At the DFT-r2SCAN level, Rh2CuBi [Fm-3m] shows a net magnetic moment μ of 0.04 Bohr magnetons per atom. At the r2SCAN+rVV10 level, monoclinic Cs1 Pa1 Pd1 Se3 [P21/m] shows a net magnetic moment μ of 0.01 Bohr magnetons per atom. At the DFT-r2SCAN level, rhombohedral Ca1 Co2 Si1 [R-3m] shows a net magnetic moment μ of 0.77 Bohr magnetons per atom. At the r2SCAN+U level, CuCrO2 [C2/m] shows a net magnetic moment μ of 0.00 Bohr magnetons per atom. At the DFT-r2SCAN level, tetragonal Fe4 Mo1 [I4/m] shows a net magnetic moment μ of 1.79 Bohr magnetons per atom. According to r2SCAN+rVV10, Na4Bi3MnSe8 [R-3m] has a net magnetic moment μ of 0.25 Bohr magnetons per atom. According to DFT-r2SCAN, Zr2CoB6 [Pbam] has a net magnetic moment μ of 0.00 Bohr magnetons per atom. According to DFT-r2SCAN, monoclinic Nb1 O33 Ta12 [C2] has a net magnetic moment μ of 0.02 Bohr magnetons per atom. According to r2SCAN+U+rVV10, monoclinic Br5 Fe1 Pb1 Tl1 [C2/c] has a net magnetic moment μ of 0.00 Bohr magnetons per atom. According to r2SCAN+rVV10, triclinic Br1 Se1 U1 [P-1] has a net magnetic moment μ of 1.00 Bohr magnetons per atom. At the r2SCAN+rVV10 level, RbNa2Np3S8 [Cm] shows a net magnetic moment μ of 0.57 Bohr magnetons per atom. At the r2SCAN+rVV10 level, Cs3WS4 [Pnma] shows a net magnetic moment μ of 0.00 Bohr magnetons per atom.